CH<sub>2</sub>OH adsorbed on Mo(321) with a precoverage of 1.2 C<sub>6</sub>H<sub>6</sub> nm⁻², in-plane cell area 1.67 nm² / r²SCAN+rVV10//rev-vdW-DF2 (remark: the same calculation in rev-vdW-DF2 missed its lab check on clean surfaces; the clean surface's cell may differ in width) / change in adsorption energy from the clean surface (positive if weaker): 0.10 eV
CH3CHOH adsorbed on Ir(111) precovered with 1.9 (MeCp) per nm², 1.61 nm² cell / r²SCAN+rVV10//rev-vdW-DF2 (remark: the same calculation in rev-vdW-DF2 missed its lab check on clean surfaces; the clean surface's cell may differ in width) / change in adsorption energy from the clean surface (positive if weaker): 0.20 eV
RuCl4(ads) on CH3-precovered Ru(0001) with a CH3 areal density of 5.9 × 10^14 cm⁻², simulation cell of 1.02 nm² in the surface plane / optB88-vdW//rev-vdW-DF2 (remark: the same calculation in rev-vdW-DF2 missed its lab check on clean surfaces; it may split as it lands) / change in adsorption energy from the clean surface (positive if weaker): 1.63 eV
RhCl3(ads) on CO-precovered Rh(111) with a CO areal density of 9.9 × 10^14 cm⁻², simulation cell of 1.01 nm² in the surface plane / RPBE//rev-vdW-DF2 (remark: the same calculation in rev-vdW-DF2 missed its lab check on clean surfaces; an adsorbed state may be short-lived; it may split as it lands) / change in adsorption energy from the clean surface (positive if weaker): 4.64 eV